Within r2SCAN+rVV10, a shorted capacitor of polar (Pca21) Hf0.5Zr0.5O2 (001) between Mo(110) electrodes (8 cation planes thick, ordered alloy, bcc Mo strained to fit the film, abrupt single-domain model, polarization counted from cubic fluorite, with Ti in place of the metal of the electrode's first plane at its top interface, polarized toward the top interface, at the interface that the polarization points away from) (remark: not checked against measurements) is found to have an interlayer spacing between the last cation layer of the film and the first electrode layer of 2.75 Å, a Δz_buckling (first electrode layer) of 0.28 Å, a QTAIM charge per unit area on the closer half of the electrode of 2.76 e/nm², an average net Bader charge of the outermost O in the film of -1.25 e and a max. height of film O above the film's terminating cation layer of 1.45 Å.
Within RPBE, a C dangling-bond centre (C adatom over second-layer C, three Si neighbours) near the SiO2 interface of polar-face 4H-SiC (0.5 Å into the amorphous SiO2 from interface 1, the Si face, (0001), of 4H-SiC against SiO2, total charge 0, reaction: among the atoms of C• + H2O, a step that breaks Si-C and O-H and forms C-H) (remark: one path at one site in one model; the start is hardly a minimum; not checked against measurements) is found to have an energy change of the reaction (products minus reactants) of -2.98 eV.
Within r2SCAN+rVV10, the reaction RuCp2 → C10H9Ru* + H* (dissociative adsorption) on bare Ir(111) (1.02 nm² cell) (remark: the saddle may be that of another motion) is found to have a net charge of the reacting C atom from Bader analysis of the transition state of -0.16 e and a net charge of the reacting H atom from Bader analysis of the transition state of 0.03 e.
Within r2SCAN+rVV10, a ferroelectric o-phase (Pca21) HfO2 (001) layer between two grounded Mo (110) contacts (8 cation planes thick, bcc Mo strained to fit the film, abrupt single-domain model, polarization counted from cubic fluorite, with 1/2 O removed and 1/2 N added for each outermost cation at its top interface, polarized toward the top interface) (remark: not checked against measurements; includes any change in the interface's reconstruction) is found to have an energy change from the stoichiometric interface (relative to O2 and N2 at 0 K, uncorrected) of 2.21 eV per O replaced.
Within r2SCAN+rVV10, the band of the skeletal bend at C bonded to three C and Ru (the lower in wavenumber of 2 such; 2 modes per cell) at the reacting site after the step Ru(dmbd)(CO)3 → Ru(dmbd)(CO)2* + CO* (dmbd = 2,3-dimethylbutadiene) on bare Al(111) (1.1 nm² cell) (remark: the product may have lower forms) is found to have a relative contribution of the named vibration to the band of 42 %.
Within harmonic transition-state theory on rev-vdW-DF2, the reaction HI* → H* + I* on Ru(0001) precovered with 1.3 dmpd per nm² (1.59 nm² cell, dmpd: 2,4-dimethylpentadienyl) (remark: this method missed its lab check on clean surfaces' barriers; an adsorbed state may be short-lived; the saddle is mainly another motion than the bond's breaking) is found to have a base-10 logarithm of the forward reaction rate constant in s⁻¹ at 200 °C of 10.4, a base-10 logarithm of the forward reaction rate constant in s⁻¹ at 300 °C of 10.8 and a base-10 logarithm of the forward reaction rate constant in s⁻¹ at 400 °C of 11.1.
The reaction HCl(g) → HCl(surface, split or whole) on 4H-SiC(000-1) with one H on each top C atom, after adsorbing 6.1 HCl per nm² (0.98 nm² cell) was studied in RPBE//r2SCAN+rVV10 (remark: r2SCAN+rVV10 missed its lab check on metals; a rebuilt layer, which a real surface needn't reach; on the hexagonally stacked one of this polytype's two terraces), where its mean reaction energy between zero coverage and this coverage equals -0.11 eV and its coverage-averaged reaction energy, 4.1 nm⁻² → this coverage equals 0.08 eV.
A defect pair of substitutional gallium on the magnesium site and substitutional gallium on the magnesium site in MgO (#225) (charge +1, spin 1/2, about C2v symmetry, nucleus: Mg with 6 O at 2.05 to 2.13 Å, 4.32 Å from the atom with the most spin, mean of 2 alike) was studied in HSE06 (remark: this charge is never the stable one; the isotropic part lacks core polarization), where its magnesium-25 hyperfine interaction along the principal axis of weakest coupling equals -6.57 MHz, its ²⁵Mg principal hyperfine coupling constant of intermediate magnitude equals -6.57 MHz and its principal value of A(²⁵Mg) with the greatest magnitude equals -7.47 MHz.
Within LAK on r2SCAN geometries, a Ga atom (bonded to 4 O; 3.56 Å from the defect) at an O vacancy with one H 2.2 Å away (charge -1; as H on metal; the missing O was bonded to 2 Ga and 1 Zn; the metals nearest to the vacant site are Ga at 1.6 Å, Ga at 1.7 Å, Zn at 2.4 Å, Ga at 3.0 Å and Ga at 3.1 Å) in amorphous Ga-Zn mixed oxide with a molar Ga-to-Zn ratio of 5:1 (remark: such values missed their lab check; a learned potential made the glass; metals trap two of the electrons) is found to have a C_Q (e²qQ/h) of ⁷¹Ga of -12.1 MHz.
the gas-phase ligand-exchange reaction Co(CH2CHCH2)(CO)3 + Al(C2H5)3 → Co(C2H5)(CO)3 + Al(CH2CHCH2)(C2H5)2 was studied in ωB97M-V//ωB97X-D3(BJ), where its Eckart tunneling correction factor for the highest transition state at 100 °C equals 1, its Eckart tunneling correction factor for the highest transition state at 200 °C equals 1, its Eckart tunneling correction factor for the highest transition state at 300 °C equals 1 and its Eckart tunneling correction factor for the highest transition state at 400 °C equals 1.
Within r2SCAN-D4//ωB97X-D3(BJ), the gas-phase protolysis Ga(C2H5)(CH3O)2 + CH3OH → Ga(CH3O)3 + C2H6 (remark: the same calculation in ωB97M-V missed its lab check on activation energies) is found to have an enthalpic barrier at 298 K from infinitely separated reactants along the singlet reaction path of 44.5 kJ mol⁻¹.
gaseous Cr(C13H16)(CO)3 (C13H16 has SMILES C1=CC(Cc2ccccc2)CCC1) (from the crystal with space group P21/c, 4 formula units per primitive cell) was studied in rev-vdW-DF2, where its permanent dipole moment equals 6.43 D and its mean distance between bonded chromium and carbon atoms equals 2.083 Å.
Within DD-PBE0 on HSE06 geometries, a defect pair of substitutional scandium on the hafnium site and substitutional niobium on the hafnium site in m-HfO2 (charge +1, spin 1/2, about C1 symmetry, nucleus: Hf with 7 O at 2.05 to 2.23 Å, 2.23 Å from the atom with the most spin) (remark: the isotropic part lacks core polarization) is found to have a ¹⁷⁷Hf Fermi contact hyperfine interaction of -15.5 MHz and an axial part (A∥ − A_iso)/2 of the ¹⁷⁷Hf hyperfine tensor of -0.59 MHz.
Within r2SCAN, a Ga atom (bonded to 5 O; to 4 O without the defect; 3.97 Å from the defect) at interstitial H (charge -1; as a hydroxyl; nearest metals Ga at 2.2 Å, In at 2.6 Å, Ga at 2.8 Å, Ga at 2.8 Å and Ga at 3.1 Å) in amorphous In-Ga oxide (In:Ga = 1:5) (remark: such values missed their lab check; a learned potential made the glass; metals trap two of the electrons, and in HSE06 such forms are almost never as stable as charge +1; includes a lasting rearrangement of the glass) is found to have a C_Q (e²qQ/h) of ⁷¹Ga of 10.1 MHz and a quadrupolar asymmetry parameter η_Q of 0.87.
Ga-doped AlN (P63mc, 2.78% of Al sites substituted, 1.3×10²¹ cm⁻³) (periodic array of neutral dopants, at the undoped r2SCAN lattice, no spin-orbit coupling) was studied in TASK on r2SCAN geometries (remark: not checked against measurements), where its zone-folding-corrected conduction-band group velocity relative to the undoped band's, at the Fermi level that one electron per dopant would give equals 0.98, its unfolded conduction-band spectral weight at the Fermi level expected for one electron per dopant equals 91 %, its Ga character of the CB (at E_F for 1 e⁻ per dopant) equals 8.8 % and its host CB weight on the substitution site before doping (at E_F for one electron per dopant) equals 1.8 %.
Within r2SCAN, Co substituting for Si at the (101) twin boundary in MnP-type NiSi (1.98 solute atoms per nm²) (remark: a lower structure may exist) is found to have a shortest cobalt-nickel distance of 2.28 Å, a shortest cobalt-silicon distance of 2.29 Å, a Bader-analysis charge state of the cobalt solute (negative = electrons gained) of 0.06 e, an extra boundary-normal displacement of the grains compared with the clean boundary (positive = expansion) of 0.03 Å and a cobalt solute magnetic moment of 1.57 μ_B.